Computed values

Within r²SCAN+rVV10, RbErZnTe3 [Cmcm] is found to have a mean Bader charge (Rb) of 0.80 e, a mean Bader charge (Er) of 1.80 e, a mean Bader charge (Zn) of 0.53 e and a mean Bader charge (Te) of -1.04 e. Within r²SCAN, Mg₂Rh₅B₄ [Fmmm, no. 69] is found to have a mean Bader charge (Mg) of 1.66 e, a mean Bader charge (Rh) of -0.64 e and a mean Bader charge (B) of -0.03 e. Ba2CaFeV2F14 [C2/c] was studied in r²SCAN+U, where its mean Bader charge (Ba) equals 1.77 e, its mean Bader charge (Ca) equals 1.70 e, its mean Bader charge (Fe) equals 1.61 e, its mean Bader charge (V) equals 2.11 e and its mean Bader charge (F) equals -0.79 e. Within r²SCAN, CaAg2F8 [P4/mcc] is found to have a mean Bader charge (Ag) of 1.55 e, a mean Bader charge (Ca) of 1.72 e and a mean Bader charge (F) of -0.60 e. Rh₃Pt₄Cu₂ [C2/m, no. 12] was studied in r²SCAN, where its mean Bader charge (Rh) equals 0.12 e, its mean Bader charge (Pt) equals -0.29 e and its mean Bader charge (Cu) equals 0.38 e. Within r²SCAN, Ba₄LuPt₃O₁₂ [C2/m, no. 12] is found to have a mean Bader charge (Ba) of 1.62 e, a mean Bader charge (Lu) of 2.18 e, a mean Bader charge (Pt) of 1.58 e and a mean Bader charge (O) of -1.12 e. Ba₂SrPt₇B₂ [R3̄m, no. 166] was studied in r²SCAN, where its mean Bader charge (Ba) equals 1.23 e, its mean Bader charge (Sr) equals 1.42 e, its mean Bader charge (Pt) equals -0.65 e and its mean Bader charge (B) equals 0.33 e. NiRh₃Pt [C2/m, no. 12] was studied in r²SCAN, where its mean Bader charge (Ni) equals 0.33 e, its mean Bader charge (Rh) equals 0.02 e and its mean Bader charge (Pt) equals -0.39 e. VAu8Al2 [Cm] was studied in r²SCAN, where its mean Bader charge (V) equals 1.25 e, its mean Bader charge (Au) equals -0.66 e and its mean Bader charge (Al) equals 2.00 e. Within r²SCAN, CaGa₂Al₄ [Cmmm, no. 65] is found to have a mean Bader charge (Ca) of 1.38 e, a mean Bader charge (Ga) of -1.68 e and a mean Bader charge (Al) of 0.50 e. Ca₃Be₂TiSi₂As₆O₂₀ [P3̄c1, no. 165] was studied in r²SCAN, where its mean Bader charge (Ca) equals 1.66 e, its mean Bader charge (Be) equals 1.76 e, its mean Bader charge (Ti) equals 2.37 e, its mean Bader charge (Si) equals 3.33 e, its mean Bader charge (As) equals 1.80 e and its mean Bader charge (O) equals -1.42 e. Within r²SCAN, Li₅CmO₅ [C2/m, no. 12] is found to have a mean Bader charge (Li) of 0.90 e, a mean Bader charge (Cm) of 2.29 e and a mean Bader charge (O) of -1.35 e.